Simulation summary

With r²SCAN + spin-orbit coupling, we obtain for Cu2TiS3 (C2/m) (remark: The undoped crystal's own electrons and holes change the coefficient by 10 μV/K or more up to 10¹⁹ per cm³ at 600 K and up to 10²⁰ at 900 K, and the second set's often at heavier doping and lower temperature too. Those values hang on the gap, and on giving electrons and holes the same relaxation time. r2SCAN usually makes a gap too narrow. HSE06 gives these bands a gap of 1.03 eV) an undoped σ/τ along the least conducting axis at 300 K of 0.0011 ×10¹⁸ per Ω m s, an undoped σ/τ along the least conducting axis at 600 K of 0.11 ×10¹⁸ per Ω m s and an undoped σ/τ along the least conducting axis at 900 K of 0.58 ×10¹⁸ per Ω m s.